formula  system  method  remark  result
gas-phase oxidative addition Rh(EtCp) + NH3 → RhH(EtCp)(NH2)  -  PW6B95-D3(BJ)//ωB97X-D3(BJ)  the same calculation in ωB97M-V missed its lab check on transition metals' reaction enthalpies  reaction enthalpy at 298 K -117.0 kJ/mol
metathesis reaction HfI₄(g) + SiH₃N(CH₃)₂(g) → Hf(N(CH₃)₂)I3(g) + SiH₃I(g)  -  ωB97M-V//ωB97X-D3(BJ)  not checked against measurements  reaction enthalpy at 298 K 10.6 kJ/mol; Gibbs energy of reaction at 100 °C and 1 bar 7.3 kJ/mol; Gibbs energy of reaction at 200 °C and 1 bar 6.3 kJ/mol; Gibbs energy of reaction at 300 °C and 1 bar 5.3 kJ/mol; Gibbs energy of reaction at 400 °C and 1 bar 4.3 kJ/mol
gas-phase reaction SnMe3(NHiPr) → SnHMe3 + HN=CMe2  -  CCSD(T)//PBE0-D3(BJ)  not checked against measurements  reaction enthalpy at 298 K 81.0 kJ/mol
gas-phase reaction Al(N(CH3)2)2(hfac) → Al(CH3NCH2)(hfac) + HN(CH3)2  hfac: hexafluoroacetylacetonate  CCSD(T)//PBE0-D3(BJ)  not checked against measurements  reaction enthalpy at 298 K 298.5 kJ/mol
gas-phase reaction HfI4 + Si(OH)(NH2)3 → Hf(OSi(NH2)3)I3 + HI  second reactant: a molecular model of a silanol on nitride; surface modeled: silicon nitride  r²SCAN-D4//ωB97X-D3(BJ)  not checked against measurements; the new group bends back onto the metal, which a surface may not allow  reaction enthalpy at 298 K -58.8 kJ/mol
gas-phase reaction Al(CH3CH(CH2)CH3)2Cl → Al(CH3CH(CH2)CH3)Cl + CH3CH(CH2)CH3  -  optB88-vdW//PBE0-D3(BJ)  not checked against measurements  reaction enthalpy at 298 K 305.1 kJ/mol
the gas-phase reaction Si2Cl6 + H2O → Si(SiCl3)Cl2(OH) + HCl  -  PBE0-D3(BJ)  -  reaction enthalpy at 298 K -7.8 kJ/mol; reaction entropy at 298 K and 1 bar 14 J/(mol K)
the gas-phase oxidative addition Rh(C2H4)Cp + Si2H6 → Rh(C2H4)(SiH3)2Cp  -  PW6B95-D3(BJ)//ωB97X-D3(BJ)  the same calculation in ωB97M-V missed its lab check on transition metals' reaction enthalpies  reaction enthalpy at 298 K -215.6 kJ/mol